- tetragonal BaPtSn2Ge (barium platinum tin germanide) [No. 107]: r2SCAN Re ε_r at 633 nm wavelength 3.5, Im(ε) at 633 nm 22
- hexagonal Ba2AgAuSb2 (barium silver gold antimonide) [No. 187]: r2SCAN+rVV10 Re ε_r at 633 nm wavelength 18, Im(ε) at 633 nm 21
- orthorhombic Ag-Zn-Ga-Sn compound Ag7ZnGa2Sn2 [No. 65]: r2SCAN Re ε_r at 633 nm wavelength -21, Im(ε) at 633 nm 18
- orthorhombic Ba-Ni-Zn compound BaNi2Zn3 [No. 63]: r2SCAN Re ε_r at 633 nm wavelength -7.4, Im(ε) at 633 nm 13
- orthorhombic Y-Zn-Ga compound Y2Zn5Ga [No. 63]: r2SCAN Re ε_r at 633 nm wavelength -7.6, Im(ε) at 633 nm 17
- C15 PuNi2: r2SCAN Re ε_r at 633 nm wavelength -5.2, Im(ε) at 633 nm 27
- hexagonal Nb3ZnC2 (niobium zinc carbide) [No. 194]: r2SCAN Re ε_r at 633 nm wavelength 1.2, Im(ε) at 633 nm 29
- Ca2CuGe6 [Amm2]: r2SCAN Re ε_r at 633 nm wavelength -3.5, Im(ε) at 633 nm 14
- orthorhombic NbIrGe (niobium iridium germanide) [No. 62]: r2SCAN Re ε_r at 633 nm wavelength 8.4, Im(ε) at 633 nm 27
- Ti3VRh12 [P4/mmm]: r2SCAN Re ε_r at 633 nm wavelength 0.89, Im(ε) at 633 nm 50
- triclinic Ti-Ta-Nb compound Ti2Ta2Nb5 [No. 2]: r2SCAN Re ε_r at 633 nm wavelength -5.2, Im(ε) at 633 nm 13
- orthorhombic La-Ni-Au-Al compound LaNiAuAl5 [No. 44]: r2SCAN Re ε_r at 633 nm wavelength 3.9, Im(ε) at 633 nm 29
- tetragonal Sc-V-Fe compound ScVFe2 [No. 123]: r2SCAN Re ε_r at 633 nm wavelength -1.1, Im(ε) at 633 nm 20
- rhombohedral V4CH3 [No. 166]: r2SCAN Re ε_r at 633 nm wavelength -2.6, Im(ε) at 633 nm 23
- hexagonal ordered Hf0.5Zr0.5B2 [No. 191]: r2SCAN Re ε_r at 633 nm wavelength 3.1, Im(ε) at 633 nm 22
- orthorhombic Na-Hg-In compound Na2HgIn3 [No. 25]: r2SCAN Re ε_r at 633 nm wavelength -20, Im(ε) at 633 nm 30